B3LYP-D4/C-PCM run on intermediate in the aqueous oxidation of the Ge-Ge bond of Ge(OGeH3)3-GeH3 (a cluster model of germanium under its native oxide) by H2O2, 3 further explicit waters, etchant at 1 mol/L, multistep oxidation; at this point: adduct finished: d(Ge–Ge) for the bond to the leaving group = 2.450 Å
B3LYP-D4/C-PCM run on second transition state in the aqueous cleavage of the Ge-Ge bond of GeH(OH)2-GeH3 (a cluster model of germanium) by HF2⁻ with NH4⁺, 3 further explicit waters, etchant at 1 mol/L, its parts already together, associative path; at this point: Ge-Ge breaks finished: d(Ge–Ge) for the bond to the leaving group = 3.457 Å, imaginary frequency magnitude = 75 cm⁻¹
B3LYP-D4/C-PCM run on the second intermediate in the aqueous cleavage of the Ge-Ge bond of GeH2(OH)-GeH3 (a cluster model of germanium) by OH⁻ with N(CH3)4⁺, 3 further explicit waters, etchant at 1 mol/L, its parts already together, associative path; at this point: with the bond broken and a new group on the center finished: d(Ge–Ge) for the bond to the leaving group = 4.350 Å
B3LYP-D4/C-PCM run on the second intermediate in the aqueous cleavage of the Ge-Ge bond of Ge(OH)-Ge at a corner of a ten-atom cage cut from germanium and capped with H, as on a (111) face (a cluster model of germanium) by water, 3 further explicit waters, in pure water, associative path; at this point: with the bond broken and a new group on the center finished: d(Ge–Ge) for the bond to the leaving group = 4.150 Å
B3LYP-D4/C-PCM run on the intermediate in the aqueous oxidation of the Ge-Ge bond of Ge(OH)2-Ge on an edge of a ten-atom cage cut from germanium and capped with H, as on a (100) face (a cluster model of germanium) by HO2⁻, 3 further explicit waters, etchant at 1 mol/L, multistep oxidation; at this point: adduct finished: d(Ge–Ge) for the bond to the leaving group = 2.464 Å
B3LYP-D4/C-PCM run on third transition state in the aqueous cleavage of the Ge-Ge bond of Ge(OH)2-Ge on an edge of a ten-atom cage cut from germanium and capped with H, as on a (100) face (a cluster model of germanium) by HF2⁻, 3 further explicit waters, etchant at 1 mol/L, associative path; at this point: 2 H transfers finished: d(Ge–Ge) for the bond to the leaving group = 4.283 Å, imaginary frequency magnitude = 1280 cm⁻¹
B3LYP-D4/C-PCM run on third transition state in the aqueous cleavage of the Ge-Ge bond of Ge(GeH3)(OH)2-GeH3 (a cluster model of germanium) by HF2⁻, no further explicit waters, etchant at 1 mol/L, associative path; at this point: 2 H transfers finished: d(Ge–Ge) for the bond to the leaving group = 4.170 Å, imaginary frequency magnitude = 1353 cm⁻¹
B3LYP-D4/C-PCM run on the second transition state in the aqueous cleavage of the Ge-Ge bond of GeH2(OH)-GeH3 (a cluster model of germanium) by F⁻ with NH4⁺, 3 further explicit waters, etchant at 1 mol/L, its parts already together, associative path; at this point: Ge-Ge breaks finished: d(Ge–Ge) for the bond to the leaving group = 3.368 Å, imaginary frequency magnitude = 41 cm⁻¹
B3LYP-D4/C-PCM run on second intermediate in the aqueous cleavage of the Ge-Ge bond of Ge(GeH3)2F-GeH3 (a cluster model of germanium) by OH⁻, 3 further explicit waters, etchant at 1 mol/L, associative path; at this point: with the bond broken and a new group on the center finished: d(Ge–Ge) for the bond to the leaving group = 4.159 Å, new Ge–O bond length = 1.814 Å, new bond–leaving group bond angle = 96 deg
B3LYP-D4/C-PCM run on first transition state in the aqueous cleavage of the Ge-Ge bond of Ge(OH)2F-GeH3 (a cluster model of germanium) by OH⁻, 3 further explicit waters, etchant at 1 mol/L, associative path; at this point: Ge-O forms and 2 H transfers finished: d(Ge–Ge) for the bond to the leaving group = 2.435 Å, imaginary frequency magnitude = 214 cm⁻¹, d(Ge–O) of the forming bond = 2.258 Å, ∠(incoming group···central atom–leaving group) = 89 deg